First-principles data

gas-phase reaction AlEt2Cl + H2O → AlEt2(OH) + HCl by PBE0-D3(BJ) (remark: not checked against measurements) -> ΔrH(298 K) 36.3 kJ/mol, ΔS(298 K, 1 bar) for the reaction -2 J/(mol K)
gas-phase reaction ZnH(nPr) → Zn + C3H8 by ωB97M(2)//PBE0-D3(BJ) (remark: not checked against measurements) -> ΔrH(298 K) -41.2 kJ/mol
gas-phase conversion of RuOF4 to RuO(N(CH3)2)F3 by SiH3N(CH3)2 with SiH3F as the byproduct by r²SCAN-D4//ωB97X-D3(BJ) (remark: not checked against measurements) -> reaction enthalpy ΔHr (298 K) -185.6 kJ/mol
gas-phase reaction Co(iPr-amd)2 + NH3 → Co(NH2)(iPr-amd) + HiPr-amd, iPr-amd: N,N'-diisopropylacetamidinato by ωB97M(2)//PBE0-D3(BJ) (remark: not checked against measurements) -> ΔrH(298 K) 101.0 kJ/mol
gas-phase reaction Ti(nPr)(NMe2)3 → TiH(NMe2)3 + propene by ωB97M-V//PBE0-D3(BJ) (remark: not checked against measurements) -> ΔrH(298 K) 108.1 kJ/mol, G(products) − G(reactants) at 298 K and 1 bar 57 kJ/mol, G(products) − G(reactants) at 500 K and 1 bar 21 kJ/mol, G(products) − G(reactants) at 700 K and 1 bar -16 kJ/mol
gas-phase reaction Sn(OEt)4 → SnH(OEt)3 + MeCHO by ωB97M(2)//PBE0-D3(BJ) (remark: not checked against measurements) -> ΔrH(298 K) 90.4 kJ/mol
gas-phase protolysis Al(CH3CH(CH3)O)(CH3)2 + HCOOH → Al(HCOO)(CH3)2 + CH3CH(CH3)OH by PW6B95-D3(BJ)//ωB97X-D3(BJ) -> reaction enthalpy ΔHr (298 K) -68.5 kJ/mol
gas-phase reaction Nb(CH3O)5 → NbO(CH3O)4 + CH3 by ωB97M(2)//PBE0-D3(BJ) (remark: not checked against measurements) -> heat of reaction, ΔH, at 298 K 339.2 kJ/mol
gas-phase reaction SeH(NHMe) → SeH2 + HN=CH2 by CCSD(T)//PBE0-D3(BJ) (remark: not checked against measurements) -> ΔrH(298 K) 20.0 kJ/mol
gas-phase reaction Mg(NMe2)2 + NH3 → Mg(NH2)(NMe2) + HNMe2 by CCSD(T)//PBE0-D3(BJ) (remark: not checked against measurements) -> ΔrH(298 K) -9.8 kJ/mol
the gas-phase reaction Sn(NiPr2)4 → Sn(NHiPr)(NiPr2)3 + propene by PBE0-D3(BJ) (remark: not checked against measurements) -> ΔrH(298 K) 33.6 kJ/mol, ΔS(298 K, 1 bar) for the reaction 213 J/(mol K)
reaction RhCl3(g) + SiH4(g) → Rh(SiH3)Cl2(g) + HCl(g) by PW6B95-D3(BJ)//ωB97X-D3(BJ) (remark: not checked against measurements; a ground state's spin is unsure) -> reaction enthalpy ΔHr (298 K) -91.0 kJ/mol